Computed values

| crystal | space group | measured | functional | mean electron effective mass [m_e] |
|---|---|---|---|---|
| Nd4 O7 Pd1 | P-1 | - | r²SCAN | 1.30 |
| Li2 O2 | P-6m2 | - | r²SCAN | 0.70 |
| Er2 S3 | P2_1/m | - | r²SCAN | 0.72 |
| Al1 Mg1 Se4 Y1 | Imma | - | r2SCAN+rVV10 | 0.27 |
| C7H8S3 | P2_12_12_1 | - | r2SCAN+rVV10 | 8.10 |
| AgScSnSeS2 | Cmcm | - | r²SCAN | 0.52 |
| Ga1 O6 Te1 Tl1 | P-31c | - | r²SCAN | 0.19 |
| Ga1 Na1 P3 Sr2 | C2/m | - | r²SCAN | 0.55 |
| Mg1 O6 V3 | P1 | - | r2SCAN+U | 4.70 |
| Br5 Cs2 S1 Ta1 | I4mm | - | r2SCAN+rVV10 | 1.50 |
| Co5 Na3 O10 | Cm | - | r2SCAN+U | 25.00 |
| YScCr2O6 | R3 | - | r2SCAN+U | 3.60 |
| Bi1 O4 Sm1 | C2/c | - | r²SCAN | 0.39 |
| PdP2O6 | Pmna | - | r²SCAN | 6.50 |
| LaBi3O4Br4 | Amm2 | - | r2SCAN+rVV10 | 0.33 |
| Cd1 S1 | P4_2/mnm | Cd1 S1 (P63mc): electron mass 0.2 m_e (0 K) | r2SCAN+rVV10 | 0.18 |